MoO₂Br₂(a) → MoOBr₂(a) + O(a) on the Mo(110) surface with a preadsorbed hydrogen density of 5.3 atoms/nm², surface cell area 1.12 nm²; rev-vdW-DF2 (remark: this method missed its lab check on clean surfaces' barriers; it may split as it lands; the barrier may be too high, as the path starts above the reactants' lowest state); intrinsic activation energy of the surface step, from the adsorbed reactant: 0.63 eV
acetic acid adsorbed on hydroxylated wurtzite ZnO(10-10), with 3.0 terminal OH, 3.0 bridging OH and 3.0 H2O per nm², coverage 0.75 per nm², reacted: split into C2H3O2 (on Zn) and H (on O), 1 O-H bond opened; ωB97M-V//r²SCAN+rVV10 (remark: not checked against measurements; other products may be lower); adsorption energy with surface reaction, referenced to the gas-phase molecule (exothermic negative): -1.12 eV
adsorbate-free W(110), surface W atom (bonded to H and 10 W, and to C and Al of the adsorbate; 0.1 Å above the adsorbate-free surface's top heavy atom) beside reacted AlEt3 (split into C2H5Al (on W) and 2 × C2H5 (on W)), 0.88 nm⁻² coverage; PBEsol ΔSCF on r²SCAN+rVV10 geometries (remark: its lab check passed, but had no case like this; other products may be lower); binding energy of the W 4f7/2 photoemission line (zero at the Fermi level, calibrated using one measured line): 31.35 eV; W 4f7/2 BE shift from the substrate signal: -0.04 eV
aqueous species Co(C₂H₇NO)₂(H₂O)₂²⁺, octahedral, quartet, ligand bound by 2 alcohol OH and 2 amine N, protonated at coordinated alcohol O ×2; ligand, in any protonation state: ethanolamine; ωB97M-V/SMD//B3LYP-D4 with 12 explicit outer waters; total outer-water charge (IAO): 0.30 e
aqueous reaction Si(NHSiH₃)₃-NH₂ + H₂PO₄⁻ (Si–N scission, SiN_x cluster model), associative attack at 1 molar etchant, with 3 more water molecules included explicitly; ωB97M-V/C-PCM//B3LYP-D4 (remark: this method missed its lab check); Gibbs free energy of association of the separated reactants into the reactant complex at 25 °C: 25.8 kJ mol⁻¹; Gibbs free energy change at 25 °C from the separated reactants to transition state 1 (Si-O bond-forming step): 43.6 kJ mol⁻¹; Gibbs energy of the addition intermediate at 25 °C measured from the isolated reactants: 2.7 kJ mol⁻¹; free energy of the second transition state (Si–N bond breaking) relative to the isolated reactants at 25 °C: -1.1 kJ mol⁻¹; ΔG of the product complex vs. separated reactants (25 °C): -43.9 kJ mol⁻¹
β-Si₃N₄(0001) surface terminated with 6.0 NH₂ and 6.0 NH per nm², band of the wag of NH2 bonded to Hf and Si (mixed with the twist of NH2 bonded to Hf and Si; the higher in wavenumber of 2 such; one mode per cell) at the reacting site after the step N-HfCl3* + NH3 → N-HfCl2(NH2)* + HCl (earlier: HfCl4 binds at N-H and loses Cl as HCl), cell area 1.5 nm²; PBEsol (remark: not checked against measurements; the product may have lower forms; rough, from few k-points); IIR per cell (in-plane, x + y): 310 km/mol
monoclinic HfO2 [P21/c], interstitial Cu, charge +2, spin 1/2, about Ci symmetry, nucleus: O with 1 Cu at 1.91 Å and 3 Hf at 2.15 to 2.21 Å, 1.91 Å from the atom with the most spin, mean of 2 alike; PBEsol on HSE06 geometries; ¹⁷O Fermi contact term: -34.0 MHz; anisotropic part b of the ¹⁷O hyperfine interaction (A∥ = a_iso + 2b): -18.7 MHz; ¹⁷O CQ: -3.67 MHz; atomic spin population (Voronoi partitioning): 0.112 electrons
a-InGaZnO₄ cooled at a rate of 270 × 10¹² K/s, O atom (bonded to 1 In, 1 Ga and 2 Zn; 3.59 Å from the defect) at an O vacancy (charge 0; the missing O was bonded to 2 In and 1 Ga; nearest metals In at 1.7 Å, In at 2.1 Å, Ga at 2.4 Å, Ga at 3.1 Å and Ga at 3.4 Å); r2SCAN (remark: such values missed their lab check; a learned potential made the glass; the structure isn't a minimum in HSE06); ¹⁷O quadrupole coupling constant (C_Q): 4.32 MHz; quadrupolar asymmetry parameter ηQ: 0.60
OH-terminated amorphous TiO₂ (4.1 OH nm⁻²), reaction O-H* + HfCp2Me2 → O-Hf(C5H5)2Me* + CH4 (HfCp2Me2 = bis(cyclopentadienyl)dimethylhafnium), 1.46 nm² supercell; rev-vdW-DF2//r²SCAN+rVV10 (remark: not checked against measurements; one patch of a glass that a learned potential made); final-state energy with products adsorbed, relative to reactants at infinite separation: -2.91 eV; overall reaction energy, separated reactants to separated products: -2.69 eV; ΔE_des (gaseous product): 0.22 eV
zinc-blende Ge₀.₅Si₀.₅, niobium substituting for silicon (Nb_Si), ordered configuration, -1 charge state, 2 unpaired spins, carrier scattering excluded; PBEsol (partly with r²SCAN force constants) + T-matrix and Boltzmann transport (remark: the same calculation in r2SCAN missed its lab check on dopants that give free carriers; leaves out scattering by the defect's spin or reorientation; from a small supercell, whose images affect the defect strongly; the real, disordered material conducts heat much less well); number density of defects degrading the 300 K lattice thermal conductivity by 10%: 1e+18 cm⁻³; number density of defects degrading the 300 K lattice thermal conductivity by 50%: 3.1e+19 cm⁻³
gas-phase reaction Rh(allyl)3 → Rh(allyl)2 + allyl; ωB97M(2)//PBE0-D3(BJ) (remark: not checked against measurements; far from the other functionals); reaction enthalpy for bond cleavage at 298 K: 242.4 kJ mol⁻¹
amorphous SiOₓ with x = 1.75 (modelled as Si40O70), reaction Si-Si + H2O → Si-OH + H-Si of one molecule with one Si-Si bond, at one 2.35 Å bond picked for a low product and as typical, with the attacked Si bonded to 3 O and 1 Si, and the leaving Si to 3 O and 1 Si at angles of 102°, 103° and 132° to the bond; r²SCAN+rVV10 (remark: the glass is a bond-switching model; other bonds change too); zero-point energy (ZPE) contribution to the transition state energy, referenced to the isolated molecule and the empty glass: -0.02 eV
clean α-Al₂O₃(0001) surface, ordered monolayer of the alcohol C18H38O (R-OH → RO* + H*, R = octadecyl, H* on a surface anion), molecules packed at 2.56 per nm², 1 to a cell; BEEF-vdW on rev-vdW-DF2 geometries (remark: this kind of calculation missed its lab check; such changes were mostly too negative); work function change upon coating (vacuum level shift, no band bending): 0.39 eV
α-cristobalite SiO2(101) with 4.9 single silanols per nm², Si atom (in C4H11O2Si; bonded to 2 O and C, and to O of the surface) of the adsorbed product of the step O-Si(nPr)(OMe)2* + H2O → O-Si(nPr)(OH)(OMe)* + MeOH (earlier: Si(nPr)(OMe)3 binds at O-H and loses OMe as MeOH), coverage 0.61 per nm²; r²SCAN ΔSCF on r²SCAN+rVV10 geometries (remark: not checked against measurements; the product may have lower forms); core-level Si 2p3/2 binding-energy shift (relative to Si bonded to 3 O and C in gaseous Si(nPr)(OMe)3): 0.65 eV; initial-state part of the Si 2p3/2 shift (relative to Si bonded to 3 O and C in gaseous Si(nPr)(OMe)3): 1.20 eV; final-state (screening) part of the Si 2p3/2 shift (relative to Si bonded to 3 O and C in gaseous Si(nPr)(OMe)3): -0.55 eV
bixbyite indium oxide, copper substituting for indium (Cu_In), 6-fold O-coordinated In site, mean distance 2.18 Å, total magnetic moment 3 μB for q = +1 and 2 μB for q = 0; HISS (remark: the spin is unsure; such values missed their lab check); vertical emission energy for radiative electron capture at charge state +1: 1.51 eV
diffusion of the Al interstitial or interstitialcy along the Σ7 (321)[-111] symmetric tilt grain boundary in diamond-cubic Si, q = +1; HSE06 (remark: not checked against measurements; no finite-size charge correction); migration barrier along [1̄11]: 0.86 eV; migration barrier along [14̄5]: 0.86 eV
PFO* dissociation to PF* + O* at the (0001) surface of ruthenium; rev-vdW-DF2 (remark: this method missed its lab check); intrinsic activation energy of the surface step, from the adsorbed reactant: 0.96 eV
PdF3 [R-3c]; r²SCAN+rVV10//rev-vdW-DF2 (remark: not checked against measurements; counts from a falsely ferromagnetic state of an element; open d shells are described poorly without a U); Gf at 200 °C vs. solid Pd and F₂ gas at 1 bar (harmonic): -1.189 eV/atom; Gf at 300 °C vs. solid Pd and F₂ gas at 1 bar (harmonic): -1.131 eV/atom; Gf at 400 °C vs. solid Pd and F₂ gas at 1 bar (harmonic): -1.074 eV/atom
4H-silver [P6₃/mmc, hexagonal], orientation-averaged, single crystal, diffuse surface scattering (p = 0); RPBE + a Boltzmann size-effect model (remark: not checked against measurements); square-wire resistivity at 295 K and 5 nm linewidth: 19.6 uOhm cm; square-wire resistivity at 295 K and 10 nm linewidth: 11.1 uOhm cm; square-wire resistivity at 295 K and 20 nm linewidth: 6.70 uOhm cm; square-wire resistivity at 295 K and 50 nm linewidth: 4.02 uOhm cm
a single Ru adatom on Cu(100) with a quarter monolayer of O; r²SCAN+rVV10 (remark: the adatom is metastable, as it's lower once it enters or rearranges the surface; functionals disagree on its spin; the added element's arrangement is assumed); shortest interatomic distance to O at the equilibrium adsorption site (lowest in energy): 1.81 angstrom; adatom z coordinate at its ground-state site, with the clean surface's topmost atom at z = 0: 0.89 angstrom; Bader charge in the ground-state adsorption site: 0.81 e; unsigned Hirshfeld spin moment of the adatom in its ground-state adsorption site: 0.53 μ_B
Sn on Se's site in free-standing monolayer InSe; r²SCAN+rVV10 (remark: such values missed their lab check); transition level ε(+/2+) measured from the VBM: -0.57 eV; transition level ε(+/2+) measured down from the CBM: 2.64 eV; (+2/+1) charge transition level relative to the vacuum level: -6.84 eV; transition level ε(0/+) measured from the VBM: 0.19 eV; transition level ε(0/+) measured down from the CBM: 1.88 eV; (+1/0) charge transition level relative to the vacuum level: -6.08 eV
4H-silicon carbide, fluorine substituting for carbon (F_C), 4H, q = +1, Cs symmetry; RPBE at r²SCAN's lattice; average F–Si bond length over 2 bonds to the defect F: 1.817 angstrom
F on O's site in amorphous Ga-Zn oxide (Ga:Zn = 5:1), charge -1, as a fluoride ion, with two electrons trapped near it, with F bonded to Ga at 1.94 Å, Ga at 2.26 Å; r2SCAN (remark: a learned potential made the glass; the ion has left its site, so it's more like an interstitial near a neutral vacancy); highest harmonic frequency from a partial Hessian of the defect atoms only: 427 cm^-1; Bader charge q_Bader of that F: -0.81 e
NiB [Cmcm]; r2SCAN (remark: not checked against measurements); area fraction of open FS sheets: 100 %